Simulation summary

Compound & Case & Method & Remark & Atoms-in-molecules (AIM) charge of one aluminum atom 1.1 Å from the defect's center [e] & Atoms-in-molecules (AIM) charge of one oxygen atom 2.1 Å from the defect's center [e] & Average Bader charge of 2 O atoms 2.7 Å from the defect center [e] & Atoms-in-molecules (AIM) charge of one aluminum atom 2.7 Å from the defect's center [e] & Atoms-in-molecules (AIM) charge of one aluminum atom 2.8 Å from the defect's center [e] & Average Bader charge of 3 O atoms 2.9 Å from the defect center [e] \\
\hline
α-Al2O3 & Cl-on-O substitution complexed with a F-on-O substitution, charge -2 & r²SCAN & leaves out electrons in basins with no nucleus & 2.11 & -1.67 & -1.67 & 2.27 & 2.46 & -1.65 \\